First-principles data

binary-encounter-Bethe (BEB) theory on G0W0 levels//ωB97X-D3(BJ) gives gaseous YF3 (name: yttrium trifluoride) (remark: not checked against measurements) an electron-impact ionization rate coefficient (Maxwellian electrons, kT = 2 eV) of 4e-17 m³/s, an electron-impact ionization rate coefficient (Maxwellian electrons, kT = 3 eV) of 5.7e-16 m³/s, an electron-impact ionization rate coefficient (Maxwellian electrons, kT = 5 eV) of 5.4e-15 m³/s and an electron-impact ionization rate coefficient (Maxwellian electrons, kT = 10 eV) of 3.7e-14 m³/s.
binary-encounter-Bethe (BEB) theory on Hartree-Fock orbitals with an ωB97M-V threshold gives gaseous Mn(NH2)(CO)3 (name: amidotricarbonylmanganese) (remark: not checked against measurements) an electron-impact ionization rate coefficient (Maxwellian electrons, kT = 2 eV) of 3e-16 m³/s, an electron-impact ionization rate coefficient (Maxwellian electrons, kT = 3 eV) of 2.1e-15 m³/s, an electron-impact ionization rate coefficient (Maxwellian electrons, kT = 5 eV) of 1.3e-14 m³/s and an electron-impact ionization rate coefficient (Maxwellian electrons, kT = 10 eV) of 7.3e-14 m³/s.
binary-encounter-Bethe (BEB) theory on G0W0 levels//ωB97X-D3(BJ) gives gaseous CrO2(OEt)2 (name: diethoxodioxochromium) (remark: not checked against measurements) an electron-impact ionization rate coefficient (Maxwellian electrons, kT = 2 eV) of 2.6e-16 m³/s, an electron-impact ionization rate coefficient (Maxwellian electrons, kT = 3 eV) of 2.7e-15 m³/s, an electron-impact ionization rate coefficient (Maxwellian electrons, kT = 5 eV) of 2.1e-14 m³/s and an electron-impact ionization rate coefficient (Maxwellian electrons, kT = 10 eV) of 1.2e-13 m³/s.
binary-encounter-Bethe (BEB) theory on G0W0 levels//ωB97X-D3(BJ) predicts that gaseous Mo(iPrCp) (name: (isopropylcyclopentadienyl)molybdenum) (remark: not checked against measurements) has an electron-impact ionization rate coefficient (Maxwellian electrons, kT = 2 eV) of 2.9e-15 m³/s, an electron-impact ionization rate coefficient (Maxwellian electrons, kT = 3 eV) of 1.4e-14 m³/s, an electron-impact ionization rate coefficient (Maxwellian electrons, kT = 5 eV) of 6.1e-14 m³/s and an electron-impact ionization rate coefficient (Maxwellian electrons, kT = 10 eV) of 2.4e-13 m³/s.
binary-encounter-Bethe (BEB) theory on G0W0 levels//ωB97X-D3(BJ) gives gaseous PhSH (name: benzenethiol) (remark: not checked against measurements) an electron-impact ionization rate coefficient (Maxwellian electrons, kT = 2 eV) of 7.3e-16 m³/s, an electron-impact ionization rate coefficient (Maxwellian electrons, kT = 3 eV) of 5e-15 m³/s, an electron-impact ionization rate coefficient (Maxwellian electrons, kT = 5 eV) of 2.8e-14 m³/s and an electron-impact ionization rate coefficient (Maxwellian electrons, kT = 10 eV) of 1.4e-13 m³/s.
binary-encounter-Bethe (BEB) theory on Hartree-Fock orbitals with an ωB97M-V threshold gives gaseous TiH3 (name: titanium trihydride) (remark: not checked against measurements) an electron-impact ionization rate coefficient (Maxwellian electrons, kT = 2 eV) of 2.4e-16 m³/s, an electron-impact ionization rate coefficient (Maxwellian electrons, kT = 3 eV) of 1.8e-15 m³/s, an electron-impact ionization rate coefficient (Maxwellian electrons, kT = 5 eV) of 1e-14 m³/s and an electron-impact ionization rate coefficient (Maxwellian electrons, kT = 10 eV) of 4.7e-14 m³/s.
binary-encounter-Bethe (BEB) theory on G0W0 levels//ωB97X-D3(BJ) predicts that gaseous C2HF3 (name: trifluoroethylene) (remark: not checked against measurements) has an electron-impact ionization rate coefficient (Maxwellian electrons, kT = 2 eV) of 6.4e-17 m³/s, an electron-impact ionization rate coefficient (Maxwellian electrons, kT = 3 eV) of 6e-16 m³/s, an electron-impact ionization rate coefficient (Maxwellian electrons, kT = 5 eV) of 4.8e-15 m³/s and an electron-impact ionization rate coefficient (Maxwellian electrons, kT = 10 eV) of 3.3e-14 m³/s.
binary-encounter-Bethe (BEB) theory on G0W0 levels//ωB97X-D3(BJ) predicts that gaseous AlH2Me (name: dihydrido(methyl)aluminium) (remark: not checked against measurements) has an electron-impact ionization rate coefficient (Maxwellian electrons, kT = 2 eV) of 1.8e-16 m³/s, an electron-impact ionization rate coefficient (Maxwellian electrons, kT = 3 eV) of 1.7e-15 m³/s, an electron-impact ionization rate coefficient (Maxwellian electrons, kT = 5 eV) of 1.1e-14 m³/s and an electron-impact ionization rate coefficient (Maxwellian electrons, kT = 10 eV) of 5.8e-14 m³/s.
binary-encounter-Bethe (BEB) theory on G0W0 levels//ωB97X-D3(BJ) gives gaseous GaMe3(SMe2) (name: (dimethyl sulfide)trimethylgallium) (remark: not checked against measurements) an electron-impact ionization rate coefficient (Maxwellian electrons, kT = 2 eV) of 7.1e-16 m³/s, an electron-impact ionization rate coefficient (Maxwellian electrons, kT = 3 eV) of 5.4e-15 m³/s, an electron-impact ionization rate coefficient (Maxwellian electrons, kT = 5 eV) of 3.4e-14 m³/s and an electron-impact ionization rate coefficient (Maxwellian electrons, kT = 10 eV) of 1.7e-13 m³/s.
binary-encounter-Bethe (BEB) theory on G0W0 levels//ωB97X-D3(BJ) predicts that gaseous MoH2Cl4 (name: tetrachlorodihydridomolybdenum) (remark: not checked against measurements) has an electron-impact ionization rate coefficient (Maxwellian electrons, kT = 2 eV) of 3.9e-16 m³/s, an electron-impact ionization rate coefficient (Maxwellian electrons, kT = 3 eV) of 3.7e-15 m³/s, an electron-impact ionization rate coefficient (Maxwellian electrons, kT = 5 eV) of 2.7e-14 m³/s and an electron-impact ionization rate coefficient (Maxwellian electrons, kT = 10 eV) of 1.4e-13 m³/s.
binary-encounter-Bethe (BEB) theory on G0W0 levels//ωB97X-D3(BJ) gives gaseous NbCl3 (name: niobium trichloride) (remark: not checked against measurements) an electron-impact ionization rate coefficient (Maxwellian electrons, kT = 2 eV) of 4.4e-16 m³/s, an electron-impact ionization rate coefficient (Maxwellian electrons, kT = 3 eV) of 3.5e-15 m³/s, an electron-impact ionization rate coefficient (Maxwellian electrons, kT = 5 eV) of 2.3e-14 m³/s and an electron-impact ionization rate coefficient (Maxwellian electrons, kT = 10 eV) of 1.1e-13 m³/s.
binary-encounter-Bethe (BEB) theory on G0W0 levels//ωB97X-D3(BJ) gives gaseous IrOCl4 (name: tetrachlorooxoiridium) (remark: not checked against measurements) an electron-impact ionization rate coefficient (Maxwellian electrons, kT = 2 eV) of 3.7e-16 m³/s, an electron-impact ionization rate coefficient (Maxwellian electrons, kT = 3 eV) of 3.5e-15 m³/s, an electron-impact ionization rate coefficient (Maxwellian electrons, kT = 5 eV) of 2.5e-14 m³/s and an electron-impact ionization rate coefficient (Maxwellian electrons, kT = 10 eV) of 1.4e-13 m³/s.
binary-encounter-Bethe (BEB) theory on G0W0 levels//ωB97X-D3(BJ) gives gaseous AlMe3(PH3) (name: trimethyl(phosphine)aluminium) (remark: not checked against measurements) an electron-impact ionization rate coefficient (Maxwellian electrons, kT = 2 eV) of 5.7e-16 m³/s, an electron-impact ionization rate coefficient (Maxwellian electrons, kT = 3 eV) of 4.5e-15 m³/s, an electron-impact ionization rate coefficient (Maxwellian electrons, kT = 5 eV) of 2.9e-14 m³/s and an electron-impact ionization rate coefficient (Maxwellian electrons, kT = 10 eV) of 1.4e-13 m³/s.
binary-encounter-Bethe (BEB) theory on G0W0 levels//ωB97X-D3(BJ) predicts that gaseous GeEt (name: ethylgermanium) (remark: not checked against measurements) has an electron-impact ionization rate coefficient (Maxwellian electrons, kT = 2 eV) of 1e-15 m³/s, an electron-impact ionization rate coefficient (Maxwellian electrons, kT = 3 eV) of 5.3e-15 m³/s, an electron-impact ionization rate coefficient (Maxwellian electrons, kT = 5 eV) of 2.4e-14 m³/s and an electron-impact ionization rate coefficient (Maxwellian electrons, kT = 10 eV) of 9.5e-14 m³/s.
binary-encounter-Bethe (BEB) theory on G0W0 levels//ωB97X-D3(BJ) predicts that gaseous GaH2(NiPr2) (name: (diisopropylamido)dihydridogallium) (remark: not checked against measurements) has an electron-impact ionization rate coefficient (Maxwellian electrons, kT = 2 eV) of 6.2e-16 m³/s, an electron-impact ionization rate coefficient (Maxwellian electrons, kT = 3 eV) of 4.8e-15 m³/s, an electron-impact ionization rate coefficient (Maxwellian electrons, kT = 5 eV) of 3.1e-14 m³/s and an electron-impact ionization rate coefficient (Maxwellian electrons, kT = 10 eV) of 1.6e-13 m³/s.
binary-encounter-Bethe (BEB) theory on G0W0 levels//ωB97X-D3(BJ) predicts that gaseous Ti(NEtMe)3 (name: tris(ethylmethylamido)titanium) (remark: not checked against measurements) has an electron-impact ionization rate coefficient (Maxwellian electrons, kT = 2 eV) of 1.9e-15 m³/s, an electron-impact ionization rate coefficient (Maxwellian electrons, kT = 3 eV) of 1.1e-14 m³/s, an electron-impact ionization rate coefficient (Maxwellian electrons, kT = 5 eV) of 6.2e-14 m³/s and an electron-impact ionization rate coefficient (Maxwellian electrons, kT = 10 eV) of 2.9e-13 m³/s.
binary-encounter-Bethe (BEB) theory on G0W0 levels//ωB97X-D3(BJ) gives gaseous WHCl4 (name: tetrachlorohydridotungsten) (remark: not checked against measurements) an electron-impact ionization rate coefficient (Maxwellian electrons, kT = 2 eV) of 4.4e-16 m³/s, an electron-impact ionization rate coefficient (Maxwellian electrons, kT = 3 eV) of 3.8e-15 m³/s, an electron-impact ionization rate coefficient (Maxwellian electrons, kT = 5 eV) of 2.6e-14 m³/s and an electron-impact ionization rate coefficient (Maxwellian electrons, kT = 10 eV) of 1.4e-13 m³/s.
binary-encounter-Bethe (BEB) theory on Hartree-Fock orbitals with an ωB97M-V threshold gives gaseous ZnCl2(py) (name: dichloro(pyridine)zinc) (remark: not checked against measurements) an electron-impact ionization rate coefficient (Maxwellian electrons, kT = 2 eV) of 4.6e-16 m³/s and an electron-impact ionization rate coefficient (Maxwellian electrons, kT = 3 eV) of 3.9e-15 m³/s.
binary-encounter-Bethe (BEB) theory on G0W0 levels//ωB97X-D3(BJ) predicts that gaseous SiHF2Cl (name: chlorodifluorosilane) (remark: not checked against measurements) has an electron-impact ionization rate coefficient (Maxwellian electrons, kT = 2 eV) of 5.1e-17 m³/s, an electron-impact ionization rate coefficient (Maxwellian electrons, kT = 3 eV) of 6.7e-16 m³/s, an electron-impact ionization rate coefficient (Maxwellian electrons, kT = 5 eV) of 6.2e-15 m³/s and an electron-impact ionization rate coefficient (Maxwellian electrons, kT = 10 eV) of 4.2e-14 m³/s.
binary-encounter-Bethe (BEB) theory on G0W0 levels//ωB97X-D3(BJ) predicts that gaseous CoBr (name: cobalt monobromide) (remark: not checked against measurements) has an electron-impact ionization rate coefficient (Maxwellian electrons, kT = 2 eV) of 4.1e-16 m³/s, an electron-impact ionization rate coefficient (Maxwellian electrons, kT = 3 eV) of 2.7e-15 m³/s, an electron-impact ionization rate coefficient (Maxwellian electrons, kT = 5 eV) of 1.4e-14 m³/s and an electron-impact ionization rate coefficient (Maxwellian electrons, kT = 10 eV) of 6.3e-14 m³/s.
binary-encounter-Bethe (BEB) theory on G0W0 levels//ωB97X-D3(BJ) predicts that gaseous WH5 (name: tungsten pentahydride) (remark: not checked against measurements) has an electron-impact ionization rate coefficient (Maxwellian electrons, kT = 2 eV) of 3.1e-16 m³/s, an electron-impact ionization rate coefficient (Maxwellian electrons, kT = 3 eV) of 2.4e-15 m³/s, an electron-impact ionization rate coefficient (Maxwellian electrons, kT = 5 eV) of 1.5e-14 m³/s and an electron-impact ionization rate coefficient (Maxwellian electrons, kT = 10 eV) of 7e-14 m³/s.
binary-encounter-Bethe (BEB) theory on G0W0 levels//ωB97X-D3(BJ) predicts that gaseous GeFBr (name: bromofluorogermylene) (remark: not checked against measurements) has an electron-impact ionization rate coefficient (Maxwellian electrons, kT = 2 eV) of 2.4e-16 m³/s, an electron-impact ionization rate coefficient (Maxwellian electrons, kT = 3 eV) of 2e-15 m³/s, an electron-impact ionization rate coefficient (Maxwellian electrons, kT = 5 eV) of 1.3e-14 m³/s and an electron-impact ionization rate coefficient (Maxwellian electrons, kT = 10 eV) of 6.4e-14 m³/s.
binary-encounter-Bethe (BEB) theory on G0W0 levels//ωB97X-D3(BJ) predicts that gaseous GeCl(NH2)3 (name: triaminochlorogermane) (remark: not checked against measurements) has an electron-impact ionization rate coefficient (Maxwellian electrons, kT = 2 eV) of 3.5e-16 m³/s, an electron-impact ionization rate coefficient (Maxwellian electrons, kT = 3 eV) of 3e-15 m³/s, an electron-impact ionization rate coefficient (Maxwellian electrons, kT = 5 eV) of 2e-14 m³/s and an electron-impact ionization rate coefficient (Maxwellian electrons, kT = 10 eV) of 1e-13 m³/s.
binary-encounter-Bethe (BEB) theory on G0W0 levels//ωB97X-D3(BJ) predicts that gaseous RhCp(CNMe) (name: (cyclopentadienyl)(methyl isocyanide)rhodium) (remark: not checked against measurements; a ground state's spin is unsure) has an electron-impact ionization rate coefficient (Maxwellian electrons, kT = 2 eV) of 2.6e-15 m³/s, an electron-impact ionization rate coefficient (Maxwellian electrons, kT = 3 eV) of 1.3e-14 m³/s, an electron-impact ionization rate coefficient (Maxwellian electrons, kT = 5 eV) of 5.7e-14 m³/s and an electron-impact ionization rate coefficient (Maxwellian electrons, kT = 10 eV) of 2.3e-13 m³/s.
binary-encounter-Bethe (BEB) theory on G0W0 levels//ωB97X-D3(BJ) gives gaseous AlEtCl (name: chloro(ethyl)aluminium) (remark: not checked against measurements) an electron-impact ionization rate coefficient (Maxwellian electrons, kT = 2 eV) of 5.3e-16 m³/s, an electron-impact ionization rate coefficient (Maxwellian electrons, kT = 3 eV) of 3.7e-15 m³/s, an electron-impact ionization rate coefficient (Maxwellian electrons, kT = 5 eV) of 2.1e-14 m³/s and an electron-impact ionization rate coefficient (Maxwellian electrons, kT = 10 eV) of 1e-13 m³/s.
binary-encounter-Bethe (BEB) theory on G0W0 levels//ωB97X-D3(BJ) predicts that gaseous GeHMeCl2 (name: dichloro(methyl)germane) (remark: not checked against measurements) has an electron-impact ionization rate coefficient (Maxwellian electrons, kT = 2 eV) of 2.3e-16 m³/s, an electron-impact ionization rate coefficient (Maxwellian electrons, kT = 3 eV) of 2.3e-15 m³/s, an electron-impact ionization rate coefficient (Maxwellian electrons, kT = 5 eV) of 1.7e-14 m³/s and an electron-impact ionization rate coefficient (Maxwellian electrons, kT = 10 eV) of 9.5e-14 m³/s.
binary-encounter-Bethe (BEB) theory on G0W0 levels//ωB97X-D3(BJ) gives gaseous LaEt2(NH2) (name: amidodiethyllanthanum) (remark: not checked against measurements) an electron-impact ionization rate coefficient (Maxwellian electrons, kT = 2 eV) of 1.7e-15 m³/s, an electron-impact ionization rate coefficient (Maxwellian electrons, kT = 3 eV) of 9.1e-15 m³/s, an electron-impact ionization rate coefficient (Maxwellian electrons, kT = 5 eV) of 4.4e-14 m³/s and an electron-impact ionization rate coefficient (Maxwellian electrons, kT = 10 eV) of 1.9e-13 m³/s.
binary-encounter-Bethe (BEB) theory on G0W0 levels//ωB97X-D3(BJ) gives gaseous GaCl2 (name: gallium dichloride) (remark: not checked against measurements) an electron-impact ionization rate coefficient (Maxwellian electrons, kT = 2 eV) of 2.5e-16 m³/s, an electron-impact ionization rate coefficient (Maxwellian electrons, kT = 3 eV) of 2.1e-15 m³/s, an electron-impact ionization rate coefficient (Maxwellian electrons, kT = 5 eV) of 1.4e-14 m³/s and an electron-impact ionization rate coefficient (Maxwellian electrons, kT = 10 eV) of 7.3e-14 m³/s.
binary-encounter-Bethe (BEB) theory on G0W0 levels//ωB97X-D3(BJ) predicts that gaseous In(iPr)3 (name: triisopropylindium) (remark: not checked against measurements) has an electron-impact ionization rate coefficient (Maxwellian electrons, kT = 2 eV) of 1.1e-15 m³/s, an electron-impact ionization rate coefficient (Maxwellian electrons, kT = 3 eV) of 7.8e-15 m³/s, an electron-impact ionization rate coefficient (Maxwellian electrons, kT = 5 eV) of 4.7e-14 m³/s and an electron-impact ionization rate coefficient (Maxwellian electrons, kT = 10 eV) of 2.3e-13 m³/s.
binary-encounter-Bethe (BEB) theory on G0W0 levels//ωB97X-D3(BJ) gives gaseous CoOI2 (name: diiodooxocobalt) (remark: not checked against measurements; a ground state's spin is unsure) an electron-impact ionization rate coefficient (Maxwellian electrons, kT = 2 eV) of 5.5e-16 m³/s, an electron-impact ionization rate coefficient (Maxwellian electrons, kT = 3 eV) of 4.2e-15 m³/s, an electron-impact ionization rate coefficient (Maxwellian electrons, kT = 5 eV) of 2.5e-14 m³/s and an electron-impact ionization rate coefficient (Maxwellian electrons, kT = 10 eV) of 1.1e-13 m³/s.
binary-encounter-Bethe (BEB) theory on G0W0 levels//ωB97X-D3(BJ) predicts that gaseous Mg(tBu)Cl (name: (tert-butyl)chloromagnesium) (remark: not checked against measurements) has an electron-impact ionization rate coefficient (Maxwellian electrons, kT = 2 eV) of 5.9e-16 m³/s, an electron-impact ionization rate coefficient (Maxwellian electrons, kT = 3 eV) of 4.5e-15 m³/s, an electron-impact ionization rate coefficient (Maxwellian electrons, kT = 5 eV) of 2.8e-14 m³/s and an electron-impact ionization rate coefficient (Maxwellian electrons, kT = 10 eV) of 1.4e-13 m³/s.
binary-encounter-Bethe (BEB) theory on G0W0 levels//ωB97X-D3(BJ) predicts that gaseous Sn(SH)3 (name: tris(sulfanyl)tin) (remark: not checked against measurements) has an electron-impact ionization rate coefficient (Maxwellian electrons, kT = 2 eV) of 8.7e-16 m³/s, an electron-impact ionization rate coefficient (Maxwellian electrons, kT = 3 eV) of 6.1e-15 m³/s, an electron-impact ionization rate coefficient (Maxwellian electrons, kT = 5 eV) of 3.4e-14 m³/s and an electron-impact ionization rate coefficient (Maxwellian electrons, kT = 10 eV) of 1.5e-13 m³/s.